beta-NbPt3 was studied in r2SCAN+rVV10, where its density of states within about 0.4 eV of the Fermi level equals 0.465 states/eV per atom.

Sr5Ge3 (I4/mcm, #140) was studied in r²SCAN, where its density of states within about 0.4 eV of the Fermi level equals 0.422 states/eV per atom.

Within BLYP, La2Au3 (I4/mmm, #139) is found to have a density of states within about 0.4 eV of the Fermi level of 0.651 states/eV per atom.

A P-on-Ge substitution (P_{Ge}) in GeSi6C (R3m, #160) (1 out of 4) was studied in optPBE-vdW, where its density of states within about 0.4 eV of the Fermi level equals 0.124 states/eV per atom.

The neutral La self-interstitial (La_{i}) in Ca2LaAl9 (C2/m, #12) (supercell of 36 atoms) was studied in r²SCAN, where its density of states within about 0.4 eV of the Fermi level equals 0.410 states/eV per atom.

Within GGA-PBEsol, TiWMo4Cr2C8 (Fmm2, #42) is found to have a density of states within about 0.4 eV of the Fermi level of 0.461 states/eV per atom and an energy of mixing from WMo2CrC4 and TiMo2CrC4 in the Pmm2 structure of 1.872 meV/atom.

Within r²SCAN, a Mn-on-Mg substitution (Mn_{Mg}) in Ca3Mg2Ag (P4/mmm, #123) (1 out of 8) is found to have a density of states within about 0.4 eV of the Fermi level of 0.713 states/eV per atom, a spin polarisation near the Fermi level of -1.00 %, a net spin moment of the cell of 4.296 μB and a largest spin moment on one atom of 4.735 μB.

The neutral Al vacancy (V_{Al}) in YAlGe (I4/mmm, #139) (supercell of 30 atoms) was studied in r2SCAN+rVV10, where its density of states within about 0.4 eV of the Fermi level equals 0.338 states/eV per atom.

Within vdW-DF-cx, TiMoS2Te2 (P-6m2, #187) is found to have a density of states within about 0.4 eV of the Fermi level of 0.616 states/eV per atom.

Sn2TaSe6 (R-3, #148) was studied in r2SCAN+D3(BJ), where its density of states within about 0.4 eV of the Fermi level equals 0.252 states/eV per atom.

Within r²SCAN, Au substituting for Nb in Nb2GaC MAX phase (P63/mmc) (25% Au) is found to have a density of states within about 0.4 eV of the Fermi level of 0.426 states/eV per atom.

Within GGA-PBEsol, a Ni-on-Cr substitution (Ni_{Cr}) in W3Cr (Fm-3m, #225) (1 out of 8) is found to have a density of states within about 0.4 eV of the Fermi level of 0.629 states/eV per atom.

W2ZrMoS8 (Pmm2, #25) was studied in rev-vdW-DF2, where its density of states within about 0.4 eV of the Fermi level equals 0.294 states/eV per atom.

A Sb-on-Ge substitution (Sb_{Ge}) (8-fold site) in Pd25Ge9 (P-3, #147) (1 out of 9) was studied in OFR2, where its density of states within about 0.4 eV of the Fermi level equals 0.426 states/eV per atom.

Within HSEsol, an Ir-on-Pt substitution (Ir_{Pt}) in Pt2PdAl (P4/mbm, #127) (1 out of 16) is found to have a density of states within about 0.4 eV of the Fermi level of 0.355 states/eV per atom.

Within N12, Ru substituting for Co in PuCo2 (Fd-3m) (1 in 16) (remark: doubtful) is found to have a density of states within about 0.4 eV of the Fermi level of 2.359 states/eV per atom, a spin polarisation near the Fermi level of 71.21 %, a net spin moment of the cell of 29.08 μB and a largest spin moment on one atom of 4.961 μB.

Neutral Pd on the In site (Pd_{In}) (next to 3 Au and 6 Pd) in PdNiAuIn2 (P3m1, #156) (supercell of 30 atoms) was studied in HSE12, where its density of states within about 0.4 eV of the Fermi level equals 0.339 states/eV per atom.

ordered HfTaS0.5Se3.5 (P3m1, #156) was studied in optB86b-vdW, where its density of states within about 0.4 eV of the Fermi level equals 0.370 states/eV per atom.

The neutral Sn vacancy (V_{Sn}) (site 5 of 5) in Au6AgSn5 (Pm, #6) (supercell of 24 atoms) was studied in DFT-LDA, where its density of states within about 0.4 eV of the Fermi level equals 0.383 states/eV per atom.

A neutral C vacancy (site 1 of 2) in Ge3C2 (I-4m2) (50-atom cell) was studied in HSE, where its density of states within about 0.4 eV of the Fermi level equals 0.110 states/eV per atom.

A Mn-on-Sb substitution (Mn_{Sb}) in Sc4SbS3 (P63/mmc, #194) (1 out of 6) was studied in GGA-PBEsol, where its density of states within about 0.4 eV of the Fermi level equals 0.528 states/eV per atom, its spin polarisation near the Fermi level equals -3.53 %, its net spin moment of the cell equals 4.357 μB and its largest spin moment on one atom equals 4.091 μB.

Within HISS, a Fe-on-Ni substitution (Fe_{Ni}) in Ni4AgIn (F-43m, #216) (1 out of 16) is found to have a density of states within about 0.4 eV of the Fermi level of 0.263 states/eV per atom, a spin polarisation near the Fermi level of -15.05 %, a net spin moment of the cell of 14.36 μB and a largest spin moment on one atom of 3.258 μB.

TiIrCo4 (F-43m, #216) was studied in revTPSS (remark: doubtful), where its density of states within about 0.4 eV of the Fermi level equals 1.186 states/eV per atom, its spin polarisation near the Fermi level equals -56.32 % and its largest spin moment on one atom equals 1.575 μB.

Within GGA-PBEsol, a Nb-on-Ti substitution (Nb_{Ti}) (12-fold site) in Ti6Ga2C (P4/mmm, #123) (1 out of 24) is found to have a density of states within about 0.4 eV of the Fermi level of 0.988 states/eV per atom.

A neutral Ir vacancy (site 1 of 3) in FeIr7 (Fm-3m) (32-atom cell) was studied in GGA-PBEsol, where its density of states within about 0.4 eV of the Fermi level equals 0.998 states/eV per atom, its spin polarisation near the Fermi level equals 1.23 % and its largest spin moment on one atom equals 2.603 μB.

FeAl6 (Cmcm, #63) was studied in GGA-PBEsol, where its density of states within about 0.4 eV of the Fermi level equals 0.329 states/eV per atom.

A neutral Sn vacancy (next to 2 S and 4 Te) in HfSnS2Te2 (Cm) (36-atom cell) was studied in SCAN+rVV10, where its density of states within about 0.4 eV of the Fermi level equals 0.238 states/eV per atom.

Within GGA-PBEsol, a Ge-on-Si substitution (Ge_{Si}) in Ca2Pd3Si (R-3m, #166) (Ge doping level: 12.5%) is found to have a density of states within about 0.4 eV of the Fermi level of 0.371 states/eV per atom.

Within optB86b-vdW, the neutral Ta vacancy (Vac_{Ta}) (site 2 of 3) in Ta3TiVC5 (R3m, #160) (supercell of 40 atoms) (remark: doubtful: the cells may differ in a second way, such as a distortion that only some of them made, so their differences needn't come from the stated change) is found to have a density of states within about 0.4 eV of the Fermi level of 0.339 states/eV per atom.

The neutral Ga self-interstitial (Ga_{i}) in Ba2Pd4Zn3Ga (P-4m2, #115) (supercell of 30 atoms) was studied in r²SCAN, where its density of states within about 0.4 eV of the Fermi level equals 0.431 states/eV per atom.

A Si-on-Ge substitution (Si_{Ge}) in Cu2HgGeSe3Te (Cm, #8) (1 out of 4) was studied in GGA-PBEsol, where its density of states within about 0.4 eV of the Fermi level equals 0.140 states/eV per atom.

Within DFT-LDA, a Ta-on-Nb substitution (Ta_{Nb}) (12-fold site) in Nb5As4 (I4/m, #87) (1 out of 15) is found to have a density of states within about 0.4 eV of the Fermi level of 0.447 states/eV per atom.